Computed values

We ran HSE06 on LiRaBr3 (space group Pm-3m) and found that its computed bandgap is 4.74 eV.

When Bi3SnIF (space group P-3m1) is calculated with r2SCAN, intrinsic part, bands filled at 300 K, the spin-Hall conductivity (SHC) at the r²SCAN level is 132 ħ/e S/cm and the unconventional spin Hall conductivity (r²SCAN, spin polarisation along the spin flow) is 175 ħ/e S/cm.

When NbSeI (space group F-43m) is calculated with r2SCAN, averaged at 300 K, the average effective mass of holes is 13.25 m0.

We ran r2SCAN+rVV10 on AgSiP (space group R3m) and found that its total magnetic moment per atom is 0.00 μB per atom.

When Ti4HgInC2 (space group P-6m2) is calculated with r2SCAN, the D_calc is 7.36 g/cm³, the formation energy ΔEcp relative to the most competing phases is 2 meV/atom and the DOS at EF is 0.42 per eV per atom.

We ran r2SCAN on SrCaPd2P2 (space group P-6m2) and found that its total magnetic moment per atom is 0.00 μB per atom.

We ran r2SCAN, for the best-conducting or the mean polarisation on ZrPt2Zn (space group Fm-3m) (remark: above a zero of ε1 at 2.18 eV that is too damped to count) and found that its lowest plasmon energy ħω_p (highest-conductivity or averaged polarization) is 13.38 eV.

We ran PBEsol, from the optical spectrum on BaGaAl3 (space group I4mm) (wavelength: 250, thickness: 10) and found that its plasma frequency of the Drude term is 3.71 eV.

When NbSeBr (space group P63mc) is calculated with HSE06, the computed smallest direct band-gap energy Eg,dir is 1.85 eV.

We ran at 1064 nm, r2SCAN carried to HSE06's gap by Miller's rule on Na2V3O6F5 (space group Cc) (wavelength: 1064) and found that its effective NLO coefficient at 1064 nm for optimised phase-matching angles is 5.66 pm/V, its nonlinear optical figure of merit d²/n³ for phase matching at 1064 nm is 5.65 pm²/V², its powder SHG coefficient at 1064 nm is 9.11 pm/V and its maximum SHG coefficient d for parallel pump and harmonic polarizations at 1064 nm is 14.13 pm/V.

When Chevrel-phase LaMo6Se8 is calculated with r2SCAN+rVV10, the computed bandgap is 0.00 eV. Experiment gives it a band gap of 0 eV (Chevrel phase, a metal, no gap).

When SrMg3Tl (space group P4/nmm) is calculated with r2SCAN, from the optical spectrum, the plasma frequency of the Drude term is 3.50 eV.

We ran r2SCAN, of the electrons alone, at long wavelengths on ThOBr2 (space group P21/m) and found that its refraction index is 1.952 and its birefringence Δn is 0.186.

When LiPH2 (space group Fddd) is calculated with r2SCAN+rVV10, the cell volume per atom is 13.7 Å³ per atom.

When ordered CaMg0.5Cd0.5 (space group P4/mmm) (compare: mixture) is calculated with RPBE, the RPBE equilibrium volume is 31.21 Å³ per atom and the E_form (GGA-RPBE) is -0.207 eV/atom.

We ran r2SCAN on CaCN2 (space group R-3m) and found that its conduction-band density of states effective mass is 0.632 m0, its effective electron mass mn* in the direction of lowest mass is 0.515 m0, its electron effective mass in the heaviest direction is 0.982 m0, its minimum same-k energy spacing from the lowest conduction band to the next near the conduction band minimum is 2.67 eV, its hole density-of-states effective mass is 1.975 m0 and its mh* along the lightest direction is 0.605 m0.